Simulation summary

1. Fe6Ni5Pd in Cmmm: r²SCAN magnetic moment per atom 1.75 μB/atom
2. PtVO4 in I41md: r²SCAN magnetic moment per atom 0.00 μB/atom
3. PaTiBr6 in C2/m: r2SCAN+U+rVV10 magnetic moment per atom 0.38 μB/atom
4. FrCuUSe3 in Cmcm: r2SCAN+rVV10 magnetic moment per atom 0.33 μB/atom
5. BaPdCl5 in Immm: r2SCAN+rVV10 magnetic moment per atom 0.00 μB/atom
6. VNiGa in P-62m: r²SCAN magnetic moment per atom 0.00 μB/atom
7. Ti2NiCu in P4/mmm: r²SCAN magnetic moment per atom 0.00 μB/atom
8. CoRh3As4 in Pm: r²SCAN magnetic moment per atom 0.15 μB/atom
9. BiNiTaO6 in P42nm: r2SCAN+U magnetic moment per atom 0.00 μB/atom
10. Li2NpSnCl8 in P-1: r2SCAN+U magnetic moment per atom 0.25 μB/atom
11. Ti6Rh7Al16 in Fm-3m: r²SCAN magnetic moment per atom 0.02 μB/atom
12. KFe2O4(O2) in P-1: r2SCAN+U magnetic moment per atom 0.00 μB/atom